At the ωB97M-V with measured sublimation enthalpies and rev-vdW-DF2's formation energy of the solid level, the reaction 3 Rh(C2H4)2Cp(g) + 4 SiH3CH3(g) → Rh3Si4(s) + 3 CpH(g) + 8 C2H4(g) + 13/2 H2(g) (remark: this method missed its lab check) shows a reaction enthalpy ΔH at T = 298 K of -2.64 eV. According to ωB97M(2) with measured sublimation enthalpies, the reaction Rh(acac)(cod)(g) + 53/4 O2(g) → Rh(s) + 13 CO2(g) + 7 H2(g) + 5/2 H2O(g) (acac: acetylacetonate, cod: 1,5-cyclooctadiene) (remark: the same calculation in ωB97M-V missed its lab check) has a reaction enthalpy ΔH at T = 298 K of -55.19 eV. According to ωB97M(2) with measured sublimation enthalpies and rev-vdW-DF2's formation energy of the solid, WSi2(s) growth from the gas-phase reactants WO2Cl2 + 5 SiH4 with SiCl2, 2 SiO and 10 H2 as gaseous by-products (remark: the same calculation in ωB97M-V missed its lab check) has a reaction enthalpy ΔH at T = 298 K of 1.87 eV. According to ωB97M(2) with measured sublimation enthalpies and rev-vdW-DF2's formation energy of the solid, the reaction RhH(PF3)4(g) + SiH2Cl2(g) → RhSi(s) + 4 PF3(g) + 1/2 H2(g) + 2 HCl(g) (remark: the same calculation in ωB97M-V missed its lab check) has a reaction enthalpy ΔH at T = 298 K of 1.89 eV.